DFT results

| Formula | Space group | Case | Functional | Result |
|---|---|---|---|---|
| Rb2MnFeC6N6 | Fm-3m | - | PBEsol | DOS within ~0.4 eV of EF 0.265 states/eV per atom; electron spin polarization in an energy window around EF -91.11 %; Hill shear modulus 27.71 GPa; aggregate Young's modulus Y (VRH) 75.43 GPa; C11 244.1 GPa; C12 13.76 GPa |
| Ti4Ir2Co4NiPtAl4 | I-42m | uniaxial ε_[001] = +2%, ε⊥ = 0 | PBEsol | DOS within ~0.4 eV of EF 0.641 states/eV per atom; electron spin polarization in an energy window around EF 14.79 %; largest local spin magnetic moment μ_spin 0.763 μB; E_strained − E_unstrained 3.193 meV/atom; longitudinal stress in uniaxial tension (+) or compression (−) 4.065 GPa |